{"compound": "NiSi (nickel silicide)", "space_group": "Pnma, no. 62", "system": "free-standing (100) nanofilm (thickness 0.77 nm), 12 atomic layers thick, Si surface and Ni subsurface layers on each side, 0.87 Å apart before relaxation", "method": "RPBE on rescaled r²SCAN geometries", "g(EF), electronic density of states per atom at the Fermi level [states/(eV atom)]": 0.510}
{"compound": "Pd2Al3", "space_group": "P-3m1", "system": "antisite disorder, long-range order parameter 0.75, where 1 is ordered and 0 random", "method": "LDA on PBEsol geometries", "g(EF), electronic density of states per atom at the Fermi level [states/(eV atom)]": 0.28, "energy per atom relative to the perfect crystal [eV atom⁻¹]": 0.140}
{"compound": "NbP (niobium phosphide)", "space_group": "I41md, no. 109", "system": "isolated [110] wire in vacuum, 0.93 nm in diameter,, wire stoichiometry Nb10P10, 20 atoms in the 1D unit cell", "method": "PBEsol + non-self-consistent spin-orbit coupling on rescaled r²SCAN geometries", "remark": "partly reconstructed from the ideal cut; functionals differ widely on its moments", "g(EF), electronic density of states per atom at the Fermi level [states/(eV atom)]": 0.788}
{"compound": "TaC (tantalum carbide)", "space_group": "Fm-3m, no. 225", "system": "randomly distributed substitutional O on C sites, 24% of C sites, equivalent to 12.0 per 100 total lattice sites", "method": "r²SCAN on PBEsol geometries", "g(EF), electronic density of states per atom at the Fermi level [states/(eV atom)]": 0.31}
{"compound": "amorphous phase of VSi2", "system": "amorphized by a melt-quench cycle", "method": "PBEsol", "remark": "not fully relaxed; a learned potential made the glass", "electronic DOS N(εF) per atom [states/(eV atom)]": 0.60, "energy above the P6222 crystal [eV/atom]": 0.384}
{"compound": "Al3Sc intermetallic", "space_group": "Pm-3m, no. 221", "system": "free-standing (100) nanofilm (thickness 0.61 nm), ordered array of 6 nitrogen adatoms per nm² on the upper face of 3 atomic layers ending in aluminum on both sides", "method": "PBEsol on rescaled r²SCAN geometries", "DOS at EF per conductor atom [states/(eV atom)]": 0.396}
{"compound": "amorphous phase of CaSi2", "system": "amorphized by a melt-quench cycle", "method": "PBEsol", "remark": "a learned potential made the glass", "electronic DOS N(εF) per atom [states/(eV atom)]": 0.25, "energy above the R-3m crystal [eV/atom]": 0.167}
{"compound": "NiAl intermetallic", "space_group": "Pm-3m, no. 221", "system": "free-standing (100) nanofilm (thickness 0.72 nm), ordered array of 6.1 fluorine adatoms per nm² on the upper face of 5 atomic layers ending in aluminum on both sides", "method": "PBEsol on rescaled r²SCAN geometries", "DOS at EF per conductor atom [states/(eV atom)]": 0.395}
{"compound": "MoP (molybdenum phosphide)", "space_group": "P-6m2, no. 187", "system": "free-standing (10-10) nanofilm (thickness 0.84 nm), 6-atomic-layer slab, asymmetrically terminated, topmost layer P", "method": "r²SCAN", "g(EF), electronic density of states per atom at the Fermi level [states/(eV atom)]": 0.778}
{"compound": "ZrN (zirconium nitride)", "space_group": "Fm-3m, no. 225", "system": "randomly distributed substitutional O on N sites, 12% of N sites, equivalent to 5.8 per 100 total lattice sites", "method": "r²SCAN on PBEsol geometries", "g(EF), electronic density of states per atom at the Fermi level [states/(eV atom)]": 0.31}
{"compound": "Al2Ti intermetallic", "space_group": "Cmmm, no. 65", "system": "randomly distributed substitutional Al on Ti sites, 19% of Ti sites, equivalent to 6.2 per 100 total lattice sites", "method": "r²SCAN on PBEsol geometries", "g(EF), electronic density of states per atom at the Fermi level [states/(eV atom)]": 0.46}
{"compound": "CoSi (cobalt silicide)", "space_group": "P213, no. 198", "system": "isolated [111] wire in vacuum, 0.59 nm in diameter,, wire stoichiometry Co10Si10, 20 atoms in the 1D unit cell", "method": "RPBE on rescaled r²SCAN geometries", "remark": "a lower magnetic state may have been missed", "g(EF), electronic density of states per atom at the Fermi level [states/(eV atom)]": 1.12}